Calculated properties

* hydroxylated α-Al2O3(1-102), with 4.1 terminal OH and 4.1 bridging OH per nm², C atom (bonded to H, N and C; one of 2 alike) of intact adsorbed pyridine, coverage 0.82 per nm²: PBEsol ΔSCF on r2SCAN+rVV10 geometries (remark: not checked against measurements) core-level C 1s binding-energy shift relative to C bonded to H, N and C in gaseous pyridine -0.72 eV
* bond-breaking step SiH4* → SiH3* + H* on chlorine-precovered molybdenum (321), 7.2 Cl nm⁻², supercell area of 1.11 nm²: RPBE//rev-vdW-DF2 (remark: the clean surface's value is doubtful) TS energy shift, covered minus clean surface, gas-referenced 1.82 eV
* zinc-blende InP (F-43m), As_In defect, charge +1, spin 1/2, about Td symmetry, nucleus: P with 1 As at 2.47 Å and 3 In at 2.60 Å, with the most spin, mean of 4 alike: DD-PBE0 on HSE06 geometries (remark: the isotropic part lacks core polarization) isotropic ³¹P hyperfine coupling constant 212 MHz, ³¹P anisotropic hyperfine coupling constant b (A∥ = a + 2b) 52.5 MHz
* bare monoclinic HfO2(-111) slab, recoil ejection of Hf from the surface, Hf atom held by 6 Hf-O bonds to the surface, 0.91 Å below the outermost atom, recoil direction 25° from the outward normal with random open azimuth, 1.31 nm² cell, 0 K: RPBE on r2SCAN geometries (remark: not checked against measurements) neutral Hf removal energy at frozen geometry 22.29 eV
* clean GaAs(110), reaction NH3(g) → NH2* + H* (dissociative adsorption; NH2 goes to the Ga atom and H to the As atom) at two bonded surface atoms (bare Ga and bare As), 1.35 nm² cell: r2SCAN+rVV10 (remark: not checked against measurements) adsorption energy before reaction (negative if bound) -1.34 eV, overall reaction energy, from the separated reactants to the product -0.21 eV
* diamond cubic Si (Fd-3m), Zn on Si's site next to interstitial Ni, charge -1, spin 1/2, about Cs symmetry, nucleus: Si with 4 Si at 2.36 Å, 8.01 Å from the atom with the most spin, mean of 2 alike: r2SCAN on HSE06 geometries net spin within the atom's Voronoi cell 0.013 electrons
* amorphous multicomponent oxide with In, Ga and Zn cations in a mole ratio of 2:1:2, Zn atom (bonded to 4 O; 3.62 Å from the defect) at an O vacancy holding one H (charge -1; as H on metal; the missing O was bonded to 1 In, 1 Ga and 1 Zn; nearest metals Ga at 1.8 Å, Zn at 1.9 Å, Zn at 2.5 Å, In at 2.7 Å and Ga at 3.6 Å): r2SCAN (remark: such values missed their lab check; a learned potential made the glass; it may ionize in a larger cell; metals trap two of the electrons, and in HSE06 such forms are almost never as stable as charge +1) ⁶⁷Zn quadrupole coupling C_Q (eQV_zz/h) 19.6 MHz, quadrupolar asymmetry parameter ηQ 0.63
* reaction Ru(C6H6)(chd)* → Ru(cyclo[CH2CHCHCHCHCH])(C6H6)* + H* on Ru(10-15) precovered with 5.9 CO per nm², 1.69 nm² cell, chd: 1,3-cyclohexadiene: RPBE//rev-vdW-DF2 (remark: the clean surface's value is doubtful) TS energy shift, covered minus clean surface, gas-referenced 1.33 eV
* bare tetragonal SrTiO3(001), TiO2-ended, ordered monolayer of the phosphonic acid C10H6F17O3P (R-PO(OH)2 → RPO3H* + H*, R = 1H,1H,2H,2H-perfluorodecyl, H* on a surface anion), surface density 1.65 molecules per nm², 1 in each cell: optB88-vdW on rev-vdW-DF2 geometries (remark: not checked against measurements) per-molecule reaction energy ΔEr (from the uncoated surface and gaseous reactant, ΔEr < 0 favorable) -4.32 eV
* Ge(100)(2×1) with two H atoms per dimer (one on each Ge), etch step (*Ge)GeF3 → *GeF + GeF2(g) (GeF2 leaving; once the site has reacted with 2 HF), cell area 1.28 nm²: HSE06-D3(BJ)//r2SCAN+rVV10 (remark: r2SCAN+rVV10 missed its lab check on barriers) activation energy Ea 1.13 eV, max(E_later − E_earlier) over all pairs of states on the reaction pathway, desorption included 1.23 eV
* H-saturated diamond(100)-(2×1) dimer rows, one H per dimer atom, etch step H(g) → H (on its neighbour C), with the surface's C-C parted (the first reaction of H• near the C-C back bond of (*C)2(*CH)CH), 1.01 nm² supercell: transition-state theory on ωB97M-V//r2SCAN+rVV10 with a CCSD(T) cluster correction (remark: this method missed its lab check on barriers; another bond may react more easily; semilocal DFT tends to lower or remove radicals' barriers) log10 of the reaction rate per free site (s⁻¹) from the gas at 1 Torr and 25 °C -25.1, log10 of the reaction rate per free site (s⁻¹) from the gas at 1 Torr and 250 °C -12.3, log10 of the reaction rate per free site (s⁻¹) from the gas at 1 Torr and 600 °C -5.5
* O vacancy close to the o-Hf0.5Zr0.5O2(100)/a-Al2O3 heterointerface, site 2.1 Å inside orthorhombic Hf0.5Zr0.5O2, counted from interface 1, coordinated to 2 Hf and 1 Zr: HSE06 (remark: one site in one model; this method missed its lab check) A_iso(91Zr) of the atom with the highest spin population, q = -1 16.0 MHz